Calculated properties

| crystal | symmetry | system | functional | remark | result |
|---|---|---|---|---|---|
| reaction Ru(cymene)(chd)* → Ru(chd)* + cymene* on Ru(10-15) precovered with 5.9 O per nm² | - | 1.69 nm² cell, chd: 1,3-cyclohexadiene, cymene: p-cymene | harmonic transition-state theory on rev-vdW-DF2 | this method missed its lab check on clean surfaces' barriers; the barrier may be far too high, as the path may not begin at the reactant's lowest pose; the layer rearranges into a higher form than its reference, and a lower one may exist; the search may have missed a lower arrangement of the layer; the path may rise further; only an estimate, as no saddle converged; may be too fast, as any rise to the separated fragments isn't counted | log10 of the reaction probability per collision from the gas (300 °C, if the layer doesn't block it) 0.0 |
| aqueous cleavage of the Si-As bond of SiH2(OH)-AsH2 (a cluster model of arsenic-doped silicon) by water (helped by NH3) | - | associative alternative to the lowest reaction path identified, at 1 M etchant with 3 more explicit waters | ωB97M-V/C-PCM//B3LYP-D4 | this method missed its lab check | Gibbs energy barrier at 25 °C (largest rise from the reactants or any minimum reached first) 50.5 kJ/mol |
| amorphous ternary oxide containing gallium and zinc in a mole ratio of 1 to 5 | - | Zn atom (bonded to 4 O; 2.37 Å from the defect) at an O vacancy holding two H (charge +2; as one H on metal and a hydroxyl; the missing O was bonded to 2 Ga and 1 Zn; nearest metals Ga at 1.7 Å, Zn at 2.0 Å, Ga at 2.9 Å, Zn at 3.0 Å and Ga at 3.3 Å) | r2SCAN | such values missed their lab check; a learned potential made the glass | quadrupole coupling C_Q of ⁶⁷Zn -27.3 MHz; field-gradient asymmetry η 0.40 |
| Pt2Al3 | P-3m1 | isolated 0.85 nm thick (01-12) slab, at 300 K, for charge transport in the [01-1-1] direction in a slab of 12 atomic planes | PBEsol on rescaled r²SCAN geometries | not checked against measurements | ballistic conductance per width 3.61 G₀/nm; ballistic conductance per cross-sectional area 0.332 ×10¹⁵ S/m²; ratio to the bulk's ballistic conductance per area 0.743; ratio to the bulk's conductivity (at the same constant relaxation time) 0.397 |
| short-circuited Pt/o-Hf0.5Zr0.5O2/Pt heterostructure (polar Pca2_1 phase, all layers (111)-oriented) | - | 6 cation planes thick, ordered alloy, fcc Pt strained to fit the film, abrupt single-domain model, polarization counted from cubic fluorite, with W in place of all the outermost cations and 1 O added for each outermost cation at its top interface, polarized away from the top interface | PBEsol with a finer k-mesh on r²SCAN+rVV10 geometries | the same calculation in HSE06 missed its lab check; an electrode reconstructed; sensitive to spin; the film became distorted at an interface | electron barrier (interface that the polarization points away from) 1.97 eV; electron barrier (interface that the polarization points toward) 2.07 eV; hole barrier (interface that the polarization points away from) 2.04 eV; hole barrier (interface that the polarization points toward) 1.93 eV |
| surface reaction SiH4(ads) + I(ads) → SiH3(ads) + HI(ads) on Mo(110) bearing 6.2 preadsorbed I per nm² | - | surface cell area 1.12 nm² | r²SCAN+rVV10//rev-vdW-DF2 | not checked against measurements; the layer rearranges into a higher form than its reference, and a lower one may exist; it may split as it lands; an adsorbed state may be short-lived | reaction energy (each species adsorbed separately) 1.24 eV |
| Si3Ge (P-4m2) doped with vanadium to 7.5×10²⁰ cm⁻³ (2.08% of the silicon sites) | - | ordered alloy host, neutral periodic dopants, site surrounded by 2 Si and 2 Ge, undoped r2SCAN lattice kept, Wyckoff site symmetry mm2, no SOC | TASK on r²SCAN geometries | not checked against measurements; another form is close in energy, and other methods may prefer it | magnetic moment per dopant 1.14 μB; magnetic moment on V 1.68 μB; magnetic moment on V's neighbors -0.29 μB |
| alpha-aluminium oxide | R-3c | Si_Al-Hf_Al, charge +1, spin 1/2, about C3 symmetry, nucleus: Al with 6 O at 1.80 to 2.10 Å, 2.94 Å from the atom with the most spin, mean of 3 alike | PBEsol on HSE06 geometries | this charge is never the stable one; the isotropic part lacks core polarization | isotropic ²⁷Al hyperfine coupling a -2.94 MHz; axial ²⁷Al hyperfine coupling b (A∥ = a + 2b) 0.55 MHz |
| amorphous oxide with a metal composition of In:Ga:Zn = 4:1:1 | - | O atom (bonded to 3 In; to 4 In without the defect; 3.64 Å from the defect) at an O vacancy holding one H (charge -1; as H on metal; the missing O was bonded to 4 In; nearest metals In at 1.6 Å, In at 2.0 Å, In at 2.3 Å, In at 2.7 Å and In at 3.8 Å) | LAK on r²SCAN geometries | such values missed their lab check; a learned potential made the glass; it may ionize in a larger cell; metals trap two of the electrons, and in HSE06 such forms are almost never as stable as charge +1; the sign means little, as η is near 1 | quadrupole coupling C_Q of ¹⁷O 3.49 MHz |
| gas-phase reaction GaH2Me → GaH2 + Me | - | - | a collision-limit estimate on CCSD(T)//PBE0-D3(BJ) | not checked against measurements | log10 of an upper bound on the high-pressure rate constant in s⁻¹ (200 °C) -17.8; log10 of an upper bound on the high-pressure rate constant in s⁻¹ (300 °C) -11.6; log10 of an upper bound on the high-pressure rate constant in s⁻¹ (400 °C) -7.3 |
| Zn4SeS3 | P-43m | Sn_Zn, ordered alloy | G0W0@r²SCAN + r²SCAN relaxation energies | a charge may not be stable; the host's gap may be too narrow; not converged with the cell's size; not checked against measurements | transition level above valence band (+2/+1) 1.58 eV; transition level above valence band (+1/0) 1.69 eV |
| indium gallium zinc oxide | P2/m | N_O-Li_Zn, ordered cations, at the O site with nearest neighbours 2 Ga + 2 Zn (d_avg = 2.03 Å), spin moment 1 μB in the +1 charge state and 0 μB in the 0 charge state | HSE06 | one charge is never the lowest (negative U) | mass-weighted displacement ΔQ between the charge states (+1/0) 3.18 amu^½ Å; largest displacement of an atom between the charge states (+1/0) 0.19 Å |